Simulation summary

When the etch step (*Ge)(*Si)GeH2 → the surface without it + GeH2(g) (GeH2 leaving; once the site has reacted with 1 H2) on hydrogen-passivated Si₀.₅Ge₀.₅(100)-2×1 surface with a single H bonded to every dimer atom (at the Ge that starts bonded to H at 1.53, H at 1.54, Si at 2.39 and Ge at 2.43 Å, whose 2.39 Å bond breaks, whose 2.43 Å bond breaks, 1.22 nm² cell) is calculated with HSE06-D3(BJ)//r²SCAN+rVV10 (remark: r2SCAN+rVV10 missed its lab check on desorption; one random arrangement of the alloy), the ΔEr (final state: separated products) is 4.29 eV. We ran HSE06-D3(BJ)//r²SCAN+rVV10 with a CCSD(T) cluster correction on the etch step (*O)SiF3 + FNO(g) → *ONO + SiF4(g) (FNO breaking the last Si-O back bond; once the site has reacted with 2 HF) on amorphous SiO2 with 4.1 F per nm² (at the Si that starts bonded to F at 1.56, F at 1.57, F at 1.57 and O at 1.60 Å, whose 1.60 Å bond breaks, 1.45 nm² cell) (remark: r2SCAN+rVV10 missed its lab check on barriers; a lower path may exist; one patch of a glass that a learned potential made; one site of one small amorphous model; the surface is metastable, as it has a lower form) and found that its ΔE‡ relative to the adsorbed reactants is 0.62 eV, its TS energy relative to isolated reactants is 0.26 eV and its reverse barrier height measured from the adsorbed product state is 0.16 eV. When substitutional W in diamond-cubic germanium (net magnetization 2 μB (q = 0), 1 μB (q = -1)) is calculated with DD-r²SCAN (remark: the spin is unsure), the E(−1/0) - E_VBM is 0.69 eV and the E_CBM - E(−1/0) is 0.01 eV. When interstitial Cu at the core of the pure-edge Lomer dislocation with Ga core atoms in gallium monoarsenide (GaAs) [F4̄3m, No. 216] (Burgers vector 1/2⟨110⟩, line along ⟨110⟩, glide plane (001), core structure: 5/7 ring, one defect per 16.0 Å of line) is calculated with HSE06 on r²SCAN geometries (remark: not checked against measurements; the crystal between the cell's cores is strongly sheared), the lowest-formation-energy charge state in the dislocation core, EF − EV = 47% of Eg is 1 e and the equilibrium charge state q in the bulk for EF = E_VBM + 47% of Eg is 1 e. We ran r2SCAN on an In atom (bonded to 5 O; 2.91 Å from the defect) at an O vacancy (charge +2; the missing O was bonded to 2 In and 1 Ga; nearest metals Ga at 2.2 Å, In at 2.5 Å, Ga at 2.5 Å, In at 2.9 Å and In at 3.5 Å) in amorphous indium gallium oxide with an atomic In:Ga ratio of 1:2 (remark: such values missed their lab check, which had only other elements; a learned potential made the glass) and found that its ¹¹⁵In nuclear quadrupole coupling constant (C_Q) is 314 MHz and its quadrupolar asymmetry is 0.72. We ran RPBE//r²SCAN+rVV10 on the removal of one surface atom as CF2(g) on initially bare diamond(100), with symmetric dimers (2×1), after adsorbing 11.9 HF per nm² (1.01 nm² supercell) (remark: not checked against measurements; an upper bound; r2SCAN+rVV10's magnetism here may be an artefact) and found that its E_rem, lowest value among the sites found, any ligands sourced from the surface is 7.24 eV. When the band of the torsion of CH3 bonded to N (mixed with the motion of the slab's own bonds; 5 modes per cell) at the reacting site after the step Hf(NMe2)4 → Hf(NMe2)3* + NMe2* on bare AlN(101̄0) (0.9 nm² surface cell) is calculated with PBEsol (remark: not checked against measurements; the product may have lower forms; less sure, as it couples to atoms that were held; rough, from few k-points), the in-plane infrared intensity Ix + Iy per cell is 130 km/mol. When a surface O atom (bonded to Ti, and to Ti of the adsorbate; 0.1 Å above the adsorbate-free surface's top heavy atom; one of 2 alike) beside the adsorbed product of the step (O)2Ti(NMe2)2* + H2O → (O)2Ti(NMe2)(OH)* + HNMe2 (earlier: Ti(NMe2)4 binds at O-H and loses NMe2 as HNMe2, then the grafted group loses NMe2 as HNMe2 to another O-H) on OH-terminated anatase TiO₂(001) (4.7 terminal OH nm⁻²) (adsorption density 0.78 nm⁻²) is calculated with PBEsol ΔSCF on r²SCAN+rVV10 geometries (remark: its lab check passed, but had no case like this; the real surface's full reconstruction is left out; one NMe2 had taken a further hydrogen beforehand, which the equation doesn't show; the product may have lower forms), the O 1s core ionization energy (relative to the vacuum level of the surface with no adsorbate, calibrated using one experimental peak) is 536.27 eV and the O 1s binding energy shift relative to the substrate peak is 0.59 eV. When a Zn atom (bonded to 4 O; 2.85 Å from the defect) at an O vacancy holding two H (charge 0; as two H on metals; the missing O was bonded to 4 In; nearest metals In at 2.2 Å, In at 2.3 Å, In at 2.4 Å, In at 2.8 Å and Zn at 3.0 Å) in amorphous mixed oxide of indium, gallium and zinc in the atomic proportions 2:1:3 is calculated with r2SCAN (remark: such values missed their lab check; a learned potential made the glass), the zinc-67 quadrupolar coupling C_Q is 12.8 MHz and the quadrupolar asymmetry is 0.41. We ran HSE06 on r²SCAN+rVV10 geometries on La-doped polar orthorhombic HfO₂ (Pca2₁) with La on 6.25% of cation sites and charge-compensating vacancies on 1.56% of O sites (on a (001) polar-phase template at 0% epitaxial strain, in its own energetically favored orientation, one Hf₃₀La₂O₆₃ quasirandom configuration) (remark: not checked against measurements) and found that its energy relative to the polar orthorhombic Pca2_1 film is 0.0 meV per formula unit. We ran r2SCAN on an O atom (bonded to 3 Ga; 2.60 Å from the defect) at interstitial H (charge -1; as a hydroxyl; nearest metals Ga at 2.4 Å, Ga at 2.5 Å, Ga at 2.6 Å, Ga at 3.1 Å and Ga at 3.2 Å) in amorphous gallium zinc oxide with an atomic Ga:Zn ratio of 5:1 (remark: such values missed their lab check; a learned potential made the glass; metals trap two of the electrons; includes a lasting rearrangement of the glass) and found that its ¹⁷O quadrupole coupling C_Q (eQV_zz/h) is 5.44 MHz and its quadrupolar asymmetry is 0.58. When the reaction Ir(CH2CHCHCH2)(Cp)* → Ir(CH2CHCCH2)(Cp)* + H* on Ir(111) precovered with 7.4 O per nm² (supercell area of 1.61 nm²) is calculated with r²SCAN+rVV10//rev-vdW-DF2 (remark: the same calculation in rev-vdW-DF2 missed its lab check on clean surfaces' barriers; any barrier to entering the layer is left out), the ETS − E(gas-phase reactant) is -0.90 eV. When a Ce substitutional on Be in wurtzite beryllium monoxide is calculated with r²SCAN with HSE06 band edges (remark: less sure for a partly filled d or f shell; an unsure finite-size correction; the host's gap may be too narrow; not checked against measurements), the E(+1/+2) - E_VBM is 3.24 eV and the E_CBM - E(+1/+2) is 6.32 eV. When Ge on Hf's site in HfSiO4 [I41/amd] (net spin 1 μB at charge -1 and 0 μB at charge -2) is calculated with DD-r²SCAN (remark: one charge is never the lowest (negative U); such barriers missed their lab check, and real ones can be far lower), the classical activation energy for electron capture at charge -1, from the CC diagram is 0.86 eV and the Eb (Marcus), electron capture, q = -1 is 0.82 eV. When the ligand transfer F* + Sn(acac)2 → acac* + SnF(acac), which hands acac to the added Zr atom (originally bonded to 6 F) on β-ZrF₄(100) decorated with a single ZrF₄ unit (1.54 nm² supercell) is calculated with ωB97M-V//r²SCAN+rVV10 (remark: not checked against measurements; crowded by its periodic images), the E_ads before reaction (negative = bound) is -1.84 eV. When a C atom (in CH3Si; bonded to 3 H and Si) of reacted SiMeCl3 (split into CH3Si (on Mo) and 3 × Cl (on Mo)) on bare Mo(110) surface (adsorption density 0.89 nm⁻²) is calculated with RPBE ΔSCF on r²SCAN+rVV10 geometries (remark: not checked against measurements; other products may be lower), the core-level C 1s binding-energy shift (relative to C bonded to 3 H and Si in gaseous SiMeCl3, after adding the adsorbate-free surface's work function) is -2.28 eV. When an O atom (bonded to 2 In and 1 Ga; 2.67 Å from the defect) at an O vacancy holding two H (charge 0; as two H on metals; the missing O was bonded to 1 In and 2 Ga; nearest metals In at 1.9 Å, Ga at 2.0 Å, Ga at 2.5 Å, Ga at 3.2 Å and Ga at 3.6 Å) in amorphous mixed oxide of indium, gallium and zinc in the atomic proportions 2:3:1 is calculated with HSE06 on r²SCAN geometries (remark: such values missed their lab check; a learned potential made the glass; includes a lasting rearrangement of the glass), the ¹⁷O quadrupole coupling C_Q (eQV_zz/h) is 4.74 MHz. When the 180° domain wall on (010) in polar orthorhombic (Pca21) Hf₀.₈₀₆Ti₀.₁₉₄O₂ (wall without reversal of the tetragonal pattern, polar layer facing polar layer, one random supercell of 216 sites) is calculated with r²SCAN+rVV10, the single-domain lattice constant a is 5.215 Å, the lattice constant b (of a single domain) is 4.957 Å and the lattice parameter c of a single domain is 5.002 Å. When a (100) superlattice of anatase TiO2 and SnO2 (2 and 1 cation planes in turn, stress-free, space group Imma, the ideal anatase cell's axes) is calculated with LDA (remark: not checked against measurements), the unit cell parameter a is 3.781 Å, the b lattice parameter is 3.842 Å, the c is 9.807 Å and the cell volume per formula unit is 35.61 Å^3. When C on N's site next to a vacancy of N in BN [F-43m] (charge +1, spin 1/2, about Cs symmetry, nucleus: C with 4 B at 1.49 to 1.62 Å, part of the defect, 4.1 Å from the atom with the most spin) is calculated with HSE06, the isotropic ¹³C hyperfine coupling constant is 0.76 MHz, the dipolar ¹³C hyperfine coupling constant T (A∥ = a_iso + 2T) is 4.45 MHz, the ∫(ρ↑ − ρ↓) dV over the atom's Voronoi cell is 0.030 electrons, the spin-up minus spin-down s occupation in the atom's PAW sphere is 0.001 electrons and the Np↑ − Np↓ in the atom's PAW sphere is 0.020 electrons. When the band of the antisymmetric Hf-O stretch of O bonded to two Hf and Ru (mixed with the antisymmetric Hf-O stretch of O bonded to three Hf and Ru; Ru-C stretch of CH bonded to two C and Ru; one mode per cell) at the reacting site after the step O-H* + RuCp2 → O-Ru(C5H5)* + CpH on OH-covered monoclinic HfO₂(1̄11) (2.3 terminal OH nm⁻², 2.3 bridging OH nm⁻²) (1.3 nm² surface cell) is calculated with PBEsol (remark: the product may have lower forms), the d_avg of the bonds involved in the stretching mode is 2.062 Å. When the reaction of H₃O⁺(aq) with the SiO₂ model cluster Si(OSiH₃)(OH)₂-OSiH₃ that hydrolyzes the Si–O bond (4 additional explicit water molecules, 1 M etchant, associative mechanism) is calculated with r²SCAN-D4/SMD//B3LYP-D4 (remark: this method missed its lab check; in ωB97M-V/SMD it lies below a neighboring minimum, so is no barrier from that side; probably too high, as the hydronium must stay beside the bond), the ΔG_TS1 relative to the sum of the isolated reactants (Si–O bond making, T = 25 °C) is 67.5 kJ/mol, the ΔG(separated reactants → TS2) at 25 °C (H transfer) is 69.1 kJ/mol and the G(TS3) − G(separated reactants) at 25 °C for Si–O bond breaking with 2 H transfers is 74.1 kJ/mol. We ran HISS on C in place of Si close to the boundary between the SiO₂ film and the 4H-SiC(112̄0) substrate (at a depth of 2.0 Å in amorphous SiO₂ from interface 2, with 1 C and 3 O nearest neighbors) (remark: one site in one model; includes a wider rearrangement of the stack; not converged with the cell's size; its depth differs with its charge; the same calculation in HSE06 missed its lab check) and found that its effective correlation energy U_eff at charge state 0 is 2.05 eV and its effective correlation energy U_eff at charge state -1 is 0.02 eV. When the decomposition of TaI₅* to TaI₄* + I* over aluminum-terminated Al₃Ta(110) with preadsorbed hydrogen (17.2 atoms/nm²) (supercell area of 1.4 nm²) is calculated with harmonic transition-state theory on rev-vdW-DF2 (remark: this method missed its lab check on clean surfaces' barriers; the surface itself rearranges; it may split as it lands; the search may have missed a lower arrangement of the layer; may include a further rebuilding of the surface; may be too fast, as any rise to the separated fragments isn't counted), the log10 kf(200 °C) in s⁻¹ is 11.8, the log10 kf(300 °C) in s⁻¹ is 11.9 and the log10 kf(400 °C) in s⁻¹ is 11.9. When the reaction SiH3N(CH3)2* → SiH2N(CH3)2* + H* on Si-terminated CoSi2(111) precovered with 2.7 Me-amd per nm² (1.49 nm² cell, Me-amd: N,N'-dimethylacetamidinate) is calculated with harmonic transition-state theory on optB88-vdW//rev-vdW-DF2 (remark: the same calculation in rev-vdW-DF2 missed its lab check on clean surfaces' barriers; the layer has a lower arrangement that the search missed; may be too fast, as any rise to the separated fragments isn't counted), the log10 of the reactive sticking coefficient at 300 °C, neglecting site blocking by the layer is -7.1. We ran HSE06 on an interstitial O defect in the near-interface region of a HfO₂/SiO₂/Si₀.₅Ge₀.₅(001) stack with the Si₀.₅Ge₀.₅ strained to match Si (depth 0.1 Å into a-SiO₂ above interface 1, the upper Si₀.₅Ge₀.₅(001) face, Si coordination 2 at charge 0 and 2 at charge -2) (remark: one site in one model; the defect moves or rebonds away from this site; this method missed its lab check) and found that its isotropic 73Ge hyperfine splitting constant of the atom bearing the most spin density, in the -1 charge state is -88.2 MHz. When a Ga atom (bonded to 4 O; 3.85 Å from the defect) at interstitial H (charge -1; as H on metal; nearest metals Zn at 1.7 Å, Ga at 1.8 Å, Zn at 2.6 Å, Ga at 2.7 Å and Zn at 2.7 Å) in amorphous gallium zinc oxide with an atomic Ga:Zn ratio of 1:1 is calculated with LAK on r²SCAN geometries (remark: such values missed their lab check; a learned potential made the glass; usually not the lowest form at this charge), the ⁷¹Ga C_Q is 13.1 MHz. We ran PBEsol on the band of the rock of CH3 bonded to Si (the 3rd highest in wavenumber of 3 such; one mode per cell) at the reacting site after the step SiMe3(NMe2) → SiMe3* + NMe2* on pristine (0001) face of beta-Si₃N₄ (1.5 nm² surface cell) (remark: not checked against measurements; the product may have lower forms; rough, from few k-points) and found that its in-plane infrared intensity Ix + Iy per cell is 32 km/mol. We ran rev-vdW-DF2 on r²SCAN+rVV10 geometries on the reaction Ge-Se + NH3 → Ge-NH2 + H-Se of one molecule with one Ge-Se bond in vitreous GeSe (attack on Ge bonded to 2 Se and 2 Ge at one representative 2.4 Å bond, leaving Se bonded to 2 Ge, 94° bond angle at that Se) (remark: the same calculation in r2SCAN+rVV10 missed its lab check on reaction energies; a learned potential made the glass; other bonds change too) and found that its energy of reaction from the separated gas molecule and glass, negative when energetically favored is 1.04 eV. We ran LDA on a bilayer of α-In₂Se₃-type In₂Te₃ (fourfold side down) on α-In₂Se₃-type In₂Te₃ (fourfold side up) sliding from AcBbA BcCaB to AcBbA CaAbC stacking (stacking notation starts at the bottom, capitals mark anions) (remark: not checked against measurements) and found that its single-layer 2D elastic constant C11 is 58.1 N/m and its single-layer 2D elastic constant C12 is 25.3 N/m. We ran rev-vdW-DF2 on r²SCAN+rVV10 geometries on the reaction Zn-O + NH3 → Zn-NH2 + H-O of one molecule with one Zn-O bond in amorphous ZnSnO3 (at one 2.09 Å bond picked as typical, with the attacked Zn bonded to 4 O, and the leaving O to 2 Sn and 1 Zn at angles of 95° and 140° to the bond) (remark: the same calculation in r2SCAN+rVV10 missed its lab check on reaction energies; a learned potential made the glass; other bonds change too; the search is unsure in glasses with a metal) and found that its energy of reaction from the separated gas molecule and glass, negative when energetically favored is 0.87 eV. When Ga on Sn's site next to N on O's site in rutile SnO2 [P42/mnm] (charge +4, C1 symmetry, local vibrational mode: the 2nd highest of 4 found about its light atoms, an asymmetric O-N-O stretch) is calculated with r2SCAN (remark: its lab check passed, but had no case like this), the isotopic shift in harmonic frequency on replacing the defect's ¹⁴N with ¹⁵N is -25.6 cm-1 and the Δω_harm (¹⁶O → ¹⁸O at an O site 1.27 Å from the defect N) is -15.9 cm-1.